Simulation summary

[MACE-MPA-0 (machine-learned potential)] Sr₃Pd₇In₂ [C2/m, no. 12], neutral indium vacancy (V_{In}), relative to the pure elements, supercell of 36 atoms: defect formation energy = 1.24 eV
[PET-OMat-S (machine-learned potential)] Ca3LaSn12 [P4/mmm], neutral La-on-Ca antisite (site 1 of 2), 32-atom cell, from the pure elements: defect formation energy = -0.80 eV
[HSE06] K₂PdS₂ [Cmc2₁, no. 36], neutral interstitial palladium (Pdᵢ), relative to the pure elements, supercell of 30 atoms: defect formation energy = 0.92 eV
[PBEsol] Ga₇P₄As₃ [Cm, no. 8], neutral gallium vacancy (V_{Ga}) (site 6 of 7), relative to the pure elements, supercell of 42 atoms (remark: doubtful): defect formation energy = 3.96 eV
[MACE-MPA-0 (machine-learned potential)] KCr₅Se₈ [C2/m, no. 12], neutral interstitial selenium (Seᵢ), relative to the pure elements, supercell of 28 atoms: defect formation energy = 1.46 eV
[r²SCAN] SnGeSi₂O₈ [P2/m, no. 10], neutral germanium vacancy (V_{Ge}), relative to the pure elements, supercell of 48 atoms: defect formation energy = 12.14 eV
[r²SCAN] Sr₂Au₃Ga₄Bi [P-4m2, no. 115], neutral gold vacancy (V_{Au}) (8-fold site), relative to the pure elements, supercell of 30 atoms: defect formation energy = 0.49 eV
[r²SCAN] GaSeS [P1, no. 1], neutral sulfur vacancy (V_{S}) (3-fold site), relative to the pure elements, supercell of 36 atoms: defect formation energy = 2.50 eV
[HSE06] TaRhCuGa [F-43m], neutral Ga-on-Cu antisite, 32-atom cell, from the pure elements (remark: doubtful: it includes the strain energy of another functional's geometry): defect formation energy = 0.70 eV
[PBEsol] Co₃BSn [Pm-3m, no. 221], neutral tin vacancy (V_{Sn}), relative to the pure elements, supercell of 35 atoms (remark: doubtful: the cells may be in different spin or electronic states, so their differences needn't come from the stated change): defect formation energy = 3.46 eV
[HSE06] Fe₁₂B₅Si [Immm, no. 71], neutral iron vacancy (V_{Fe}) (3-fold site), relative to the pure elements, supercell of 36 atoms (remark: doubtful: it includes the strain energy of another functional's geometry): defect formation energy = 1.67 eV
[GAM] Ca3Pt3Cu [Cmcm], neutral C interstitial, 42-atom cell, from the pure elements (remark: doubtful: it includes the strain energy of another functional's geometry): defect formation energy = 2.48 eV
[HSE06] SrHfV₂O₈ [P-1, no. 2], neutral vanadium vacancy (Vac_{V}), relative to the pure elements, supercell of 36 atoms: defect formation energy = 12.33 eV
[PBEsol] ScPdSn [P-62c, no. 190], neutral tin vacancy (V_{Sn}), relative to the pure elements, supercell of 36 atoms: defect formation energy = 2.73 eV
[PET-OMat-S (machine-learned potential)] Ga₂Al₃P₄As [Imm2, no. 44], neutral arsenic-on-aluminum antisite (As_{Al}) (site 2 of 3), relative to the pure elements, supercell of 30 atoms: defect formation energy = 2.38 eV
[PET-OMAD-S (machine-learned potential)] HfTi3N [Pmn21], neutral N vacancy, 30-atom cell, from the pure elements: defect formation energy = 4.50 eV